| Formula | Symmetry | System | Method | Remark | Result |
|---|---|---|---|---|---|
| CN6O | #62 | at 4 GPa | MACE-MPA-0+D3(BJ) (machine-learned potential) | without LO-TO splitting | highest phonon wavenumber at q = 0 (without LO–TO splitting) 2215 cm⁻¹ |
| Al2Ge | #194 | - | HSE06+D3(BJ) | - | formation energy from the elements 0.27 eV per atom |
| PtS | #84 | -1.5% biaxial strain in the (001) plane | PBEsol | - | lowest optical-branch frequency at the BZ center (negative for an imaginary mode) 71.18 cm⁻¹ |
| CaTiTeO6 | #149 | - | PBEsol | without LO-TO splitting | highest phonon wavenumber at q = 0 (without LO–TO splitting) 667 cm⁻¹ |